{"formula": "monoclinic Pd6AgAu", "sg": "#12", "xc": "r²SCAN", "elastic tensor component C11 [GPa]": 236, "elastic tensor component C12 [GPa]": 150, "elastic tensor component C13 [GPa]": 120, "elastic tensor component C22 [GPa]": 198, "elastic tensor component C23 [GPa]": 154, "elastic tensor component C33 [GPa]": 230}
{"formula": "orthorhombic Zr2FeCo2", "sg": "#71", "xc": "r²SCAN", "elastic tensor component C11 [GPa]": 197, "elastic tensor component C12 [GPa]": 123, "elastic tensor component C13 [GPa]": 102, "elastic tensor component C22 [GPa]": 216, "elastic tensor component C23 [GPa]": 105, "elastic tensor component C33 [GPa]": 223}
{"formula": "tetragonal Sc2MgAu", "sg": "#123", "xc": "r²SCAN", "elastic tensor component C11 [GPa]": 160, "elastic tensor component C12 [GPa]": 16.6, "elastic tensor component C13 [GPa]": 63.3, "elastic tensor component C33 [GPa]": 131, "elastic tensor component C44 [GPa]": 71.2, "elastic tensor component C66 [GPa]": 36.6}
{"formula": "tetragonal Be2SnGeP4", "sg": "#82", "xc": "r²SCAN", "elastic tensor component C16 [GPa]": 0.3}
{"formula": "triclinic Co2As2O5", "sg": "#2", "xc": "r2SCAN+U", "elastic tensor component C45 [GPa]": -5.8, "elastic tensor component C46 [GPa]": -2.0, "elastic tensor component C56 [GPa]": -6.4}
{"formula": "rhombohedral Sc4Ru2Cu", "sg": "#166", "xc": "r²SCAN", "elastic tensor component C11 [GPa]": 150, "elastic tensor component C12 [GPa]": 83.6, "elastic tensor component C13 [GPa]": 91.8, "elastic tensor component C33 [GPa]": 136, "elastic tensor component C44 [GPa]": 43.4, "elastic tensor component C14 [GPa]": 12.7}
{"formula": "orthorhombic Ca2ZnAl", "sg": "#38", "xc": "r²SCAN", "elastic tensor component C11 [GPa]": 92.1, "elastic tensor component C12 [GPa]": 25.6, "elastic tensor component C13 [GPa]": 22.2, "elastic tensor component C22 [GPa]": 33.8, "elastic tensor component C23 [GPa]": 26.4, "elastic tensor component C33 [GPa]": 61.1}
{"formula": "cubic Laves phase PuAl2", "xc": "r²SCAN", "elastic tensor component C11 [GPa]": 162, "elastic tensor component C12 [GPa]": 35.3, "elastic tensor component C44 [GPa]": 48.5}
{"formula": "monoclinic La3Al2I2", "sg": "#12", "xc": "r2SCAN+rVV10", "elastic tensor component C11 [GPa]": 93.6, "elastic tensor component C12 [GPa]": 14.9, "elastic tensor component C13 [GPa]": 18.6, "elastic tensor component C22 [GPa]": 81.9, "elastic tensor component C23 [GPa]": 30.9, "elastic tensor component C33 [GPa]": 66.1}
{"formula": "monoclinic La2PdPtO6", "sg": "#12", "xc": "r²SCAN", "elastic tensor component C11 [GPa]": 194, "elastic tensor component C12 [GPa]": 96.8, "elastic tensor component C13 [GPa]": 108, "elastic tensor component C22 [GPa]": 239, "elastic tensor component C23 [GPa]": 171, "elastic tensor component C33 [GPa]": 276}
{"formula": "Ti2RuRh", "sg": "P4/mmm", "xc": "r²SCAN", "elastic tensor component C11 [GPa]": 299, "elastic tensor component C12 [GPa]": 191, "elastic tensor component C13 [GPa]": 162, "elastic tensor component C33 [GPa]": 335, "elastic tensor component C44 [GPa]": 78.0, "elastic tensor component C66 [GPa]": 77.7}
{"formula": "AgAs3O8", "sg": "C2/m", "xc": "r²SCAN", "elastic tensor component C11 [GPa]": 114, "elastic tensor component C12 [GPa]": 62.5, "elastic tensor component C13 [GPa]": 29.9, "elastic tensor component C22 [GPa]": 230, "elastic tensor component C23 [GPa]": 37.9, "elastic tensor component C33 [GPa]": 58.3}
{"formula": "orthorhombic CaCuSn", "sg": "#44", "xc": "r²SCAN", "elastic tensor component C11 [GPa]": 129, "elastic tensor component C12 [GPa]": 29.3, "elastic tensor component C13 [GPa]": 45.6, "elastic tensor component C22 [GPa]": 92.8, "elastic tensor component C23 [GPa]": 35.3, "elastic tensor component C33 [GPa]": 110}
{"formula": "rhombohedral BaRhZn2", "sg": "#160", "xc": "r²SCAN", "elastic tensor component C11 [GPa]": 106, "elastic tensor component C12 [GPa]": 62.8, "elastic tensor component C13 [GPa]": 25.2, "elastic tensor component C33 [GPa]": 85.6, "elastic tensor component C44 [GPa]": 10.7, "elastic tensor component C14 [GPa]": -1.1}
{"formula": "PdAu2In4", "sg": "R-3m", "xc": "r²SCAN", "elastic tensor component C11 [GPa]": 91.5, "elastic tensor component C12 [GPa]": 77.3, "elastic tensor component C13 [GPa]": 68.6, "elastic tensor component C33 [GPa]": 138, "elastic tensor component C44 [GPa]": 30.5, "elastic tensor component C14 [GPa]": 5.5}
{"formula": "orthorhombic ZrPt2Cu", "sg": "#59", "xc": "r²SCAN", "elastic tensor component C44 [GPa]": 59.4, "elastic tensor component C55 [GPa]": 62.5, "elastic tensor component C66 [GPa]": 57.4}
{"formula": "FeNi5", "sg": "Cmmm", "xc": "r²SCAN", "elastic tensor component C44 [GPa]": 150, "elastic tensor component C55 [GPa]": 150, "elastic tensor component C66 [GPa]": 145}
{"formula": "La5Ir3In2", "sg": "I213", "xc": "r²SCAN", "elastic tensor component C11 [GPa]": 104, "elastic tensor component C12 [GPa]": 55.3, "elastic tensor component C44 [GPa]": 13.5}
{"formula": "orthorhombic Sc2Zn3In3", "sg": "#47", "xc": "r²SCAN", "elastic tensor component C44 [GPa]": 55.6, "elastic tensor component C55 [GPa]": 52.9, "elastic tensor component C66 [GPa]": 53.9}
{"formula": "monoclinic Bi3ScSe6", "sg": "#11", "xc": "r2SCAN+rVV10", "elastic tensor component C46 [GPa]": 5.6}
{"formula": "monoclinic La6IrS5", "sg": "#12", "xc": "r2SCAN+rVV10", "elastic tensor component C46 [GPa]": 9.9}
{"formula": "rhombohedral Sc4Pt3Cu", "sg": "#166", "xc": "r²SCAN", "elastic tensor component C11 [GPa]": 202, "elastic tensor component C12 [GPa]": 106, "elastic tensor component C13 [GPa]": 99.7, "elastic tensor component C33 [GPa]": 204, "elastic tensor component C44 [GPa]": 42.4, "elastic tensor component C14 [GPa]": -7.7}
{"formula": "rhombohedral NiTi3S6", "sg": "#148", "xc": "r²SCAN", "elastic tensor component C15 [GPa]": -8.6}
{"formula": "monoclinic Mg2TaN3", "sg": "#12", "xc": "r²SCAN", "elastic tensor component C11 [GPa]": 453, "elastic tensor component C12 [GPa]": 106, "elastic tensor component C13 [GPa]": 65.7, "elastic tensor component C22 [GPa]": 457, "elastic tensor component C23 [GPa]": 65.5, "elastic tensor component C33 [GPa]": 419}
{"formula": "monoclinic GeVTe6", "sg": "#12", "xc": "r2SCAN+rVV10", "elastic tensor component C44 [GPa]": 28.5, "elastic tensor component C55 [GPa]": 8.3, "elastic tensor component C66 [GPa]": 12.5, "elastic tensor component C15 [GPa]": 1.0, "elastic tensor component C25 [GPa]": -0.6, "elastic tensor component C35 [GPa]": -4.8}
{"formula": "NaMnSi2O6", "sg": "C2/c", "xc": "r2SCAN+U", "elastic tensor component C44 [GPa]": 69.6, "elastic tensor component C55 [GPa]": 46.0, "elastic tensor component C66 [GPa]": 71.5, "elastic tensor component C15 [GPa]": 2.4, "elastic tensor component C25 [GPa]": 14.3, "elastic tensor component C35 [GPa]": 3.2}
{"formula": "hexagonal Mg2Sn3O8", "sg": "#186", "xc": "r²SCAN", "elastic tensor component C11 [GPa]": 298, "elastic tensor component C12 [GPa]": 118, "elastic tensor component C13 [GPa]": 78.0, "elastic tensor component C33 [GPa]": 143, "elastic tensor component C44 [GPa]": 44.6}
{"formula": "Pd6AgZn", "sg": "C2/m", "xc": "r²SCAN", "elastic tensor component C46 [GPa]": 0.1}
{"formula": "hexagonal YbPtIn", "sg": "#189", "xc": "r²SCAN", "elastic tensor component C11 [GPa]": 142, "elastic tensor component C12 [GPa]": 75.4, "elastic tensor component C13 [GPa]": 79.4, "elastic tensor component C33 [GPa]": 107, "elastic tensor component C44 [GPa]": 44.6}
{"formula": "monoclinic Sr2Pt6SiSb", "sg": "#12", "xc": "r²SCAN", "elastic tensor component C46 [GPa]": -12.8}
{"formula": "tetragonal YRh2B2C", "sg": "#139", "xc": "r²SCAN", "elastic tensor component C11 [GPa]": 292, "elastic tensor component C12 [GPa]": 179, "elastic tensor component C13 [GPa]": 169, "elastic tensor component C33 [GPa]": 309, "elastic tensor component C44 [GPa]": 28.4, "elastic tensor component C66 [GPa]": 149}
{"formula": "La2OS2", "sg": "P21/c", "xc": "r²SCAN", "elastic tensor component C44 [GPa]": 38.8, "elastic tensor component C55 [GPa]": 28.9, "elastic tensor component C66 [GPa]": 45.2, "elastic tensor component C15 [GPa]": -4.7, "elastic tensor component C25 [GPa]": 0.7, "elastic tensor component C35 [GPa]": -1.3}